Simulation summary

Crystal & Space group & Method & Remark & Top optical phonon [cm⁻¹] \\
\hline
rhombohedral BaPtF & R-3m & PBEsol & without LO-TO splitting & 238 \\